Relaxed structures from a DFT study of CH2CHCHC adsorbed on Si/Ti-terminated C54-TiSi2(131) (axes a < b < c)

They can include metastable forms and reference structures, such as a clean host or a free molecule. Learned potentials proposed many of the starting structures, and made any amorphous part.

A slab (C4H4Si48Ti24), relaxed in rev-vdW-DF2 with the first 36 atoms held:
80
Lattice="11.2998 0 0 -0.3276 9.7828 0 0 0 25" pbc="T T F"
Ti 2.534 0.134 6.02
Si -0.004 1.211 6
Si 8.731 2.317 6.04
Ti 6.192 3.394 6.02
Si 3.653 4.472 6
Si 1.088 5.578 6.04
Ti 9.849 6.655 6.02
Si 7.311 7.733 6
Si 4.746 8.839 6.04
Si 6.667 0.95 6.575
Si 4.103 2.057 6.615
Ti 1.564 3.134 6.596
Si 10.325 4.211 6.575
Si 7.76 5.317 6.615
Ti 5.221 6.395 6.596
Si 2.682 7.472 6.575
Si 0.117 8.578 6.615
Ti 8.879 9.656 6.596
Si 4.083 0.167 8.302
Si 1.518 1.274 8.342
Ti 10.279 2.351 8.322
Si 7.74 3.428 8.302
Si 5.175 4.535 8.342
Ti 2.636 5.612 8.322
Si 0.098 6.689 8.302
Si 8.832 7.796 8.342
Ti 6.294 8.873 8.322
Si 8.189 1.013 8.918
Ti 5.651 2.09 8.898
Si 3.112 3.168 8.878
Si 0.547 4.274 8.918
Ti 9.308 5.351 8.898
Si 6.769 6.428 8.878
Si 4.204 7.535 8.918
Ti 1.666 8.612 8.898
Si 10.427 9.69 8.878
Si 0.527 2.399 10.625
Si 4.184 5.658 10.614
Si 7.812 8.897 10.646
Si 5.592 0.244 10.673
Ti 3.044 1.331 10.674
Si 9.263 3.517 10.69
Ti 6.713 4.596 10.665
Si 1.607 6.772 10.669
Ti 10.353 7.843 10.675
Ti 9.754 1.03 11.149
Si 7.212 2.151 11.16
Ti 2.099 4.308 11.217
Si 10.885 5.41 11.189
Si 8.283 6.493 11.241
Si 3.211 8.661 11.157
Si 0.944 0.002 11.27
Si 4.618 3.278 11.291
Ti 5.727 7.564 11.321
Si 4.634 1.285 12.813
Ti 7.11 0.331 12.905
Ti 10.811 3.557 12.889
Ti 3.165 6.788 12.868
Si 0.698 7.801 12.898
Si 9.303 8.984 12.914
Si 1.992 2.474 12.994
Si 8.321 4.559 12.954
Si 5.663 5.665 12.992
Ti 2.517 0.005 13.419
Si 8.829 2.104 13.358
Ti 9.866 6.529 13.447
Si 11.263 1.053 13.459
Si 3.587 4.314 13.51
Si 1.111 5.394 13.543
Ti 6.254 3.161 13.598
Si 7.324 7.509 13.677
Si 4.632 8.677 13.658
C 6.264 8.788 14.604
C 7.029 0.189 15.259
H 5.08 1.068 15.448
C 6.15 1.312 15.479
H 8.044 0.253 15.671
C 6.477 2.633 15.829
H 7.511 2.889 16.086
H 5.7 3.249 16.293

A slab (C4H4Si48Ti24), relaxed in rev-vdW-DF2 with the first 36 atoms held:
80
Lattice="11.2998 0 0 -0.3276 9.7828 0 0 0 25" pbc="T T F"
Ti 2.534 0.134 6.02
Si -0.004 1.211 6
Si 8.731 2.317 6.04
Ti 6.192 3.394 6.02
Si 3.653 4.472 6
Si 1.088 5.578 6.04
Ti 9.849 6.655 6.02
Si 7.311 7.733 6
Si 4.746 8.839 6.04
Si 6.667 0.95 6.575
Si 4.103 2.057 6.615
Ti 1.564 3.134 6.596
Si 10.325 4.211 6.575
Si 7.76 5.317 6.615
Ti 5.221 6.395 6.596
Si 2.682 7.472 6.575
Si 0.117 8.578 6.615
Ti 8.879 9.656 6.596
Si 4.083 0.167 8.302
Si 1.518 1.274 8.342
Ti 10.279 2.351 8.322
Si 7.74 3.428 8.302
Si 5.175 4.535 8.342
Ti 2.636 5.612 8.322
Si 0.098 6.689 8.302
Si 8.832 7.796 8.342
Ti 6.294 8.873 8.322
Si 8.189 1.013 8.918
Ti 5.651 2.09 8.898
Si 3.112 3.168 8.878
Si 0.547 4.274 8.918
Ti 9.308 5.351 8.898
Si 6.769 6.428 8.878
Si 4.204 7.535 8.918
Ti 1.666 8.612 8.898
Si 10.427 9.69 8.878
Ti 3.057 1.278 10.616
Si 0.493 2.382 10.572
Ti 6.706 4.582 10.65
Si 7.845 8.926 10.616
Si 5.602 0.263 10.677
Si 9.241 3.521 10.682
Si 4.17 5.628 10.655
Si 1.613 6.76 10.689
Ti 10.38 7.84 10.669
Si 7.213 2.159 11.193
Si 4.613 3.218 11.244
Si 10.874 5.395 11.187
Si 8.289 6.523 11.242
Ti 5.755 7.599 11.174
Si 3.244 8.626 11.19
Ti 9.713 1.06 11.251
Ti 2.069 4.283 11.313
Si 0.622 9.774 11.272
Si 1.877 2.231 12.755
Si 5.907 5.827 12.84
Ti 7.139 0.301 12.878
Ti 10.785 3.503 12.891
Si 8.314 4.568 12.949
Ti 3.227 6.721 12.947
Si 9.322 8.972 12.94
Si 4.629 1.338 12.98
Si 0.695 7.812 12.951
Ti 9.842 6.536 13.439
Si 8.653 2.198 13.529
Ti 6.118 3.342 13.5
Si 0.947 5.474 13.534
Si 7.295 7.68 13.549
Si 4.752 8.683 13.452
Ti 2.24 9.725 13.458
Si 11.206 1.039 13.599
Si 3.154 4.132 13.727
C 4.742 5.086 14.046
C 5.19 4.744 15.405
C 3.062 3.554 15.587
H 2.784 2.496 15.702
H 6.119 5.159 15.816
C 4.415 3.884 16.131
H 2.295 4.139 16.13
H 4.721 3.543 17.125

A slab (C4H4Si48Ti24), relaxed in rev-vdW-DF2 with the first 36 atoms held:
80
Lattice="11.2998 0 0 -0.3276 9.7828 0 0 0 25" pbc="T T F"
Ti 2.534 0.134 6.02
Si -0.004 1.211 6
Si 8.731 2.317 6.04
Ti 6.192 3.394 6.02
Si 3.653 4.472 6
Si 1.088 5.578 6.04
Ti 9.849 6.655 6.02
Si 7.311 7.733 6
Si 4.746 8.839 6.04
Si 6.667 0.95 6.575
Si 4.103 2.057 6.615
Ti 1.564 3.134 6.596
Si 10.325 4.211 6.575
Si 7.76 5.317 6.615
Ti 5.221 6.395 6.596
Si 2.682 7.472 6.575
Si 0.117 8.578 6.615
Ti 8.879 9.656 6.596
Si 4.083 0.167 8.302
Si 1.518 1.274 8.342
Ti 10.279 2.351 8.322
Si 7.74 3.428 8.302
Si 5.175 4.535 8.342
Ti 2.636 5.612 8.322
Si 0.098 6.689 8.302
Si 8.832 7.796 8.342
Ti 6.294 8.873 8.322
Si 8.189 1.013 8.918
Ti 5.651 2.09 8.898
Si 3.112 3.168 8.878
Si 0.547 4.274 8.918
Ti 9.308 5.351 8.898
Si 6.769 6.428 8.878
Si 4.204 7.535 8.918
Ti 1.666 8.612 8.898
Si 10.427 9.69 8.878
Si 0.527 2.397 10.621
Si 4.173 5.665 10.612
Si 7.816 8.899 10.643
Si 5.593 0.236 10.667
Ti 3.049 1.329 10.667
Si 9.26 3.516 10.7
Ti 6.705 4.598 10.676
Si 1.609 6.777 10.672
Ti 10.363 7.841 10.663
Si 7.191 2.147 11.138
Ti 9.754 1.026 11.173
Ti 2.09 4.312 11.215
Si 10.884 5.412 11.184
Si 8.287 6.501 11.228
Si 3.212 8.661 11.155
Si 0.946 0.005 11.283
Si 4.599 3.287 11.287
Ti 5.725 7.566 11.315
Si 4.641 1.284 12.777
Ti 7.165 0.341 12.924
Ti 10.829 3.577 12.889
Ti 3.177 6.808 12.877
Si 0.706 7.811 12.906
Si 9.354 8.963 12.896
Si 2.007 2.475 12.989
Si 8.301 4.602 12.997
Si 5.634 5.657 12.973
Si 8.802 2.212 13.275
Ti 2.53 0.015 13.421
Ti 9.871 6.535 13.443
Si -0.024 1.082 13.482
Si 3.58 4.328 13.515
Si 1.123 5.414 13.545
Ti 6.219 3.161 13.569
Si 7.302 7.444 13.624
Si 4.657 8.724 13.687
C 6.306 8.767 14.582
C 7.383 0.01 15.226
H 4.928 1.665 15.533
H 8.089 9.529 15.495
C 7.084 1.372 15.565
C 5.903 2.154 15.605
H 7.971 1.878 15.969
H 5.934 3.019 16.282

A slab (C4H4Si48Ti24), relaxed in rev-vdW-DF2 with the first 36 atoms held:
80
Lattice="11.2998 0 0 -0.3276 9.7828 0 0 0 25" pbc="T T F"
Ti 2.534 0.134 6.02
Si -0.004 1.211 6
Si 8.731 2.317 6.04
Ti 6.192 3.394 6.02
Si 3.653 4.472 6
Si 1.088 5.578 6.04
Ti 9.849 6.655 6.02
Si 7.311 7.733 6
Si 4.746 8.839 6.04
Si 6.667 0.95 6.575
Si 4.103 2.057 6.615
Ti 1.564 3.134 6.596
Si 10.325 4.211 6.575
Si 7.76 5.317 6.615
Ti 5.221 6.395 6.596
Si 2.682 7.472 6.575
Si 0.117 8.578 6.615
Ti 8.879 9.656 6.596
Si 4.083 0.167 8.302
Si 1.518 1.274 8.342
Ti 10.279 2.351 8.322
Si 7.74 3.428 8.302
Si 5.175 4.535 8.342
Ti 2.636 5.612 8.322
Si 0.098 6.689 8.302
Si 8.832 7.796 8.342
Ti 6.294 8.873 8.322
Si 8.189 1.013 8.918
Ti 5.651 2.09 8.898
Si 3.112 3.168 8.878
Si 0.547 4.274 8.918
Ti 9.308 5.351 8.898
Si 6.769 6.428 8.878
Si 4.204 7.535 8.918
Ti 1.666 8.612 8.898
Si 10.427 9.69 8.878
Si 0.506 2.39 10.639
Si 4.167 5.642 10.63
Si 7.836 8.9 10.606
Si 5.59 0.262 10.681
Ti 3.044 1.336 10.7
Si 9.256 3.522 10.677
Ti 6.696 4.596 10.685
Si 1.618 6.766 10.668
Ti 10.353 7.847 10.655
Ti 9.711 1.04 11.188
Si 7.22 2.161 11.172
Ti 2.075 4.29 11.225
Si 10.881 5.401 11.178
Ti 5.748 7.558 11.188
Si 3.221 8.656 11.164
Si 0.937 0.012 11.286
Si 4.604 3.255 11.308
Si 8.268 6.523 11.286
Ti 7.178 0.294 12.847
Si 0.637 7.797 12.769
Si 4.692 1.283 12.922
Ti 10.796 3.536 12.892
Si 8.346 4.537 12.906
Si 1.99 2.48 13.023
Si 5.663 5.727 12.952
Ti 3.131 6.905 13.036
Si 9.341 9.002 13.015
Ti 9.868 6.511 13.445
Si 11.229 1.066 13.478
Si 8.76 2.104 13.524
Ti 6.213 3.269 13.453
Si 3.625 4.331 13.498
Si 1.088 5.38 13.539
Si 7.374 7.573 13.504
Si 5.034 8.555 13.452
Ti 2.194 9.742 13.59
C 3.514 8.263 14.542
H 0.741 8.513 15.361
C 3.451 9.312 15.507
C 0.956 9.554 15.621
H 4.702 0.019 15.842
C 2.59 0.151 15.964
H 0.445 0.315 16.056
H 2.725 1.093 16.505
